Crystal	Space group	Functional	Result
BiCd2InO6	R3, #146	r2SCAN	CBM effective mass 0.18 m0
C8H6CuN8	C2/c, #15	r²SCAN+rVV10	m_h* along b 4.0 m0; hole effective mass at 12° from the a axis 14 m0; hole effective mass at 12° from the normal to the ab plane 25 m0
C4H4Li2O6	P21/c, #14	r²SCAN+rVV10	ΔE_hull 128 meV per atom; cohesive energy 4.96 eV per atom; crystallographic density D_x 1.95 g/cc
Tl2MnPa2S6	C2/m, #12	r²SCAN+rVV10	CBM effective mass 3.60 m0
Li2PbTiO4	Pmn21, #31	r²SCAN shifted to the HSE06 gap	n (E ∥ a, λ = 589 nm) 2.16; n_b(589 nm) 2.12; refractive index at 589 nm for light polarized along c 2.12
YNi4Au8	I4/mmm	r2SCAN	Fermi-level DOS projected onto Y 4d orbitals (per eV per Y atom) 0.27; Fermi-level DOS projected onto Ni 3d orbitals (per eV per Ni atom) 1.04; Fermi-level DOS projected onto Au 5d orbitals (per eV per Au atom) 0.11
ZrNi12	I4/mmm, #139	r2SCAN	d_NN(Ni–Ni) 2.31 Å; shortest Zr–Ni distance 2.83 Å
Ba2Sn3	Cmce, #64	r2SCAN	shear modulus μ 17.1 GPa; modulus of elasticity 43.8 GPa; ν 0.29; crystallographic density D_x 5.89 g/cc; bulk modulus 33.9 GPa; universal anisotropy index A^U 0.33
CsZnNpS3	Cmcm, #63	r²SCAN+rVV10	net spin moment 0.7 μ_B/atom
RbMgCoCl5	C2/c	r²SCAN+U+rVV10	average Bader charge of Rb 0.87 e; average Bader charge of Mg 1.75 e; average Bader charge of Co 1.24 e; average Bader charge of Cl -0.77 e
TiTaCrRh	P4mm, #99	r2SCAN	ρλ product along the least favorable axis 38.1 ×10⁻¹⁶ Ω m²
Y2ZnMnO6	P21/c, #14	r²SCAN+U	occupation n_2p per O atom 5.0; DOS-weighted average of E − E_VBM over occupied O 2p states -2.23 eV
CoPdPtAu	P4mm, #99	r2SCAN	volume 15 A^3/atom
V9Se8	P1	r2SCAN	shear modulus μ 41.1 GPa; modulus of elasticity 99.8 GPa; ν 0.22; crystallographic density D_x 5.65 g/cc; bulk modulus 58.0 GPa; universal anisotropy index A^U 0.63
ScV6Sn6	P6/mmm	r2SCAN	average Bader charge of Sc 1.48 e; average Bader charge of V 0.53 e; average Bader charge of Sn -0.77 e
Ti2Nb4Zn3C3	C2/c, #15	r2SCAN	average Bader charge of Ti 1.49 e; average Bader charge of Nb 1.28 e; average Bader charge of Zn -0.73 e; average Bader charge of C -1.96 e
CaMnCuGe2	I-4m2, #119	r2SCAN	EFG V_zz (Ca) -0.13 ×10²¹ V/m²; calcium electric field gradient (EFG) asymmetry parameter 0.00; magnitude of the Ca quadrupole coupling constant 0.130 MHz; highest Ca NQR frequency 0.028 MHz; EFG V_zz (Mn) -0.71 ×10²¹ V/m²; manganese electric field gradient (EFG) asymmetry parameter 0.00
Y2InS	R-3m, #166	r²SCAN+rVV10	Re(ε) at 633 nm -4.3; ε_2 at 633 nm 20
Mg3ZrRh3	Cmmm	r2SCAN	EFG V_zz (Zr) 7.85 ×10²¹ V/m²; zirconium electric field gradient (EFG) asymmetry parameter 0.91; magnitude of the Zr quadrupole coupling constant 33.4 MHz; highest Zr NQR frequency 8.97 MHz
KCa2TcN4	Pmn21, #31	r2SCAN	average Bader charge of K 0.78 e; average Bader charge of Ca 1.51 e; average Bader charge of Tc 1.98 e; average Bader charge of N -1.45 e
La3Tc2O10	C2/m, #12	r2SCAN	electron m* (∥ b) 2.1 m0; a-axis electron effective mass 3.5 m0; out-of-plane (⊥ ab) electron effective mass m* 30 m0
AlSnO(BO3)	Pnma, #62	r2SCAN	ratio of bulk modulus to shear modulus 1.46; compressional wave velocity 6.42 km s⁻¹; transverse acoustic velocity 3.84 km s⁻¹; average sound speed v_avg 4.25 km s⁻¹; Debye temperature θ_D 562 K; κ_min 1.6 W/m-K
BaPt4B	P6/mmm, #191	r2SCAN	electronic DOS at the Fermi energy 0.38 per eV per atom
TaVP	Pnma, #62	r2SCAN	ħω_p (intraband, unscreened) 4.35 eV; unscreened plasma energy (minimum over polarisation directions) 4.02 eV; lowest plasmon excitation energy 22.14 eV; negative of the ratio of the real to the imaginary part of the permittivity at 633 nm 0.01; solar-weighted absorptance of an optically thick sample 39 %; visible light transmittance of a 10 nm film 21 %